First-principles data

compound, symmetry, case, functional, remark, result
Ga2STe2, "Imm2, #44", "(100) facet, 6.2 Å film", HSEsol+SOC, -, calculated smallest valence-to-conduction band gap at the same k-point 2.184 eV
Cd2CsP2Rb, "P-3m1, #164", -, r2SCAN meta-GGA, -, calculated smallest valence-to-conduction band gap at the same k-point 0.655 eV
Bi2GeS4, "R-3m, #166", -, HSE06 hybrid DFT, -, calculated smallest valence-to-conduction band gap at the same k-point 1.218 eV
BeTe3Zn2, "Imm2, #44", "(100) facet, 10.4 Å film", PBEsol+D3, -, calculated smallest valence-to-conduction band gap at the same k-point 2.084 eV
BaTiS4, C2/c, "(001) surface, 5.6 Å film", r2SCAN+D3(BJ), -, calculated smallest valence-to-conduction band gap at the same k-point 1.827 eV
MgSe5Zn4, "I-4, #82", "(100) facet, 18.0 Å film", HSE06 hybrid DFT, -, calculated smallest valence-to-conduction band gap at the same k-point 2.034 eV
AsCaLi, "P4/nmm, #129", "(100) facet, 10.5 Å film", HISS, -, calculated smallest valence-to-conduction band gap at the same k-point 1.527 eV
CdMg2S5Zn2, "I-4m2, #119", -, HSEsol, -, calculated smallest valence-to-conduction band gap at the same k-point 3.245 eV; hole conductivity effective mass (directional harmonic mean) 0.542 m_e
CdClI, "P2_1/m, #11", -, MVS, -, calculated smallest valence-to-conduction band gap at the same k-point 3.823 eV
ScHfTaO6, P42nm, "(100) surface, 7.2 Å film", HSE06 hybrid DFT, -, calculated smallest valence-to-conduction band gap at the same k-point 5.176 eV
As2BRb3, "C2/c, #15", -, r2SCAN meta-GGA, -, calculated smallest valence-to-conduction band gap at the same k-point 2.049 eV
α-AgO3V, -, "(001) facet, 10.6 Å film", HISS, -, calculated smallest valence-to-conduction band gap at the same k-point 3.936 eV
AsBr6Fr2Na, "Fm-3m, #225", "(110) facet, 7.8 Å film", GAM, -, calculated smallest valence-to-conduction band gap at the same k-point 2.869 eV
C2SiTi, "R3m, #160", "(11-20) facet, 4.8 Å film", HSE06 hybrid DFT, -, calculated smallest valence-to-conduction band gap at the same k-point 0.427 eV
AlInN4Sc2, "P4/mmm, #123", -, HSE06 hybrid DFT, -, calculated smallest valence-to-conduction band gap at the same k-point 1.994 eV
AgBaBiSr, "F-43m, #216", -, HSE06 hybrid DFT, doubtful, calculated smallest valence-to-conduction band gap at the same k-point 0.647 eV